Computed values

LDA run on Zr4PdAg in Cmmm, orthorhombic finished: N(E) within ~0.2 eV of EF = 0.551 states/eV per atom
HSE06 run on DyIrSi3 in I4mm, tetragonal, uniaxially strained by +1% along [100] finished: N(E) within ~0.2 eV of EF = 0.214 states/eV per atom, degree of spin polarisation around EF = -1.56 %, largest atomic spin magnetic moment = 5.024 Bohr magnetons [measured: unstrained DyIrSi3 (I4mm): ordered moment 8.7 μB (for Dy, average moment, incommensurate modulated structure, 161Dy Mossbauer)]
MS2 run on HfNbC2 in R3m, rhombohedral finished: N(E) within ~0.2 eV of EF = 0.510 states/eV per atom, Fermi-surface average of vF = 3.059 10⁵ m/s
LDA run on VTi2Se6 in R-3, rhombohedral finished: N(E) within ~0.2 eV of EF = 0.595 states/eV per atom, degree of spin polarisation around EF = 44.98 %, largest atomic spin magnetic moment = 0.863 Bohr magnetons